DFT results

Compound, Space group, System, Theory, Remark, Result
cubic Ni, "Fm3̄m, no. 225", "Iᵢ, ferromagnetic, a further low-energy configuration, I takes over an Ni site and displaces the original Ni atom, I surrounded by 12 Ni, host Ni pushed off the lattice sites, 0.36 Å from the nearest ideal Ni position", RPBE, "not checked against measurements; the lowest interstitial has a host atom off its site, which may take a high barrier to reach; the small cell strains the interstitial, raising its energy", "site energy relative to the RPBE minimum, which has I neighbouring 12 Ni and displaced host Ni, without zero-point correction 0.11 eV"
orthorhombic RhSi, "Pnma, no. 62", "Cᵢ, a further low-energy site, C surrounded by 1 Si and 3 Rh, offset 1.50 Å from the closest undisplaced Si position", PBEsol on rescaled r2SCAN geometries, not checked against measurements, "ΔE vs. r2SCAN ground-state site (C coordinated by 3 Si + 2 Rh, off-site host Si), excl. ZPE 0.10 eV"